A chromium atom occupying a gallium lattice site (CrGa) in cubic gallium arsenide (charge -1, spin 2, about Cs symmetry, nucleus: As with 3 Ga at 2.41 to 2.44 Å and 1 Cr at 2.49 Å, 2.49 Å from the atom with the most spin, mean of 2 alike) was studied in PBEsol on HSE06 geometries, where its eQV_zz/h at the ⁷⁵As nucleus equals -89.1 MHz and its spin density integrated over the atom's Voronoi cell equals -0.007 electrons.